Simulation summary

formula, space group, system, method, remark, result
4H-SiC, -, "complex of a vacancy on the C sublattice and a vacancy on the Si sublattice, hexagonal C site plus cubic (k) Si site, M(q = -2) = 0 μ_B, M(q = -3) = 1 μ_B", DD-r2SCAN, such values missed their lab check, "energy released on relaxing charge state -2 from the equilibrium geometry of charge state -3 to its own 0.49 eV; Huang–Rhys factor S for relaxation in charge state -2 from the geometry of charge state -3 12; effective phonon energy ħΩ in charge state -2, along the -2/-3 configuration coordinate 37 meV; energy released on relaxing charge state -3 from the equilibrium geometry of charge state -2 to its own 0.50 eV; Huang–Rhys factor S for relaxation in charge state -3 from the geometry of charge state -2 11; effective phonon energy ħΩ in charge state -3, along the -2/-3 configuration coordinate 39 meV"
Si, -, "complex of Sn at a substitutional site and a native Si interstitial, total spin moment of 0 μB in the +2 charge state and 1 μB in the +1 charge state", r2SCAN, one charge is never the lowest (negative U); from an extrapolated curve; such values missed their lab check, energy released on relaxing charge state +1 from the equilibrium geometry of charge state +2 to its own 0.17 eV; Huang–Rhys factor S for relaxation in charge state +1 from the geometry of charge state +2 10
InGaZnO4, "P2/m, no. 10", "O-site Se, with an ordered cation distribution, O site with local environment 2 Ga + 2 Zn, mean neighbour distance 2.03 Å, net spin moment 1 μB when the charge is +1 and 0 μB when it is 0, in a metastable geometry when it is 0", DD-r2SCAN, one charge is never the lowest (negative U); such values missed their lab check, "energy released on relaxing charge state +1 from the equilibrium geometry of charge state 0 to its own 0.76 eV; Huang–Rhys factor S for relaxation in charge state +1 from the geometry of charge state 0 25; effective phonon energy ħΩ in charge state +1, along the +1/0 configuration coordinate 24 meV; energy released on relaxing charge state 0 from the equilibrium geometry of charge state +1 to its own 0.86 eV; Huang–Rhys factor S for relaxation in charge state 0 from the geometry of charge state +1 28; effective phonon energy ħΩ in charge state 0, along the +1/0 configuration coordinate 25 meV"
AlN, -, "N antisite on the Al site, total spin moment of 1 μB in the +1 charge state and 0 μB in the 0 charge state", HISS, such values missed their lab check, "energy released on relaxing charge state +1 from the equilibrium geometry of charge state 0 to its own 1.70 eV; Huang–Rhys factor S for relaxation in charge state +1 from the geometry of charge state 0 25; effective phonon energy ħΩ in charge state +1, along the +1/0 configuration coordinate 64 meV; energy released on relaxing charge state 0 from the equilibrium geometry of charge state +1 to its own 0.99 eV; Huang–Rhys factor S for relaxation in charge state 0 from the geometry of charge state +1 13; effective phonon energy ħΩ in charge state 0, along the +1/0 configuration coordinate 69 meV"